## Ta(CH3)3Cl2 adsorbed on Si-terminated TaSi2(10-12) precovered with 13.8 H per nm², 1.53 nm² cell
rev-vdW-DF2 results
intramolecular Ta–C bond length of the adsorbed species: 2.15 Å
maximum Ta-Cl bond length within the adsorbate: 2.34 Å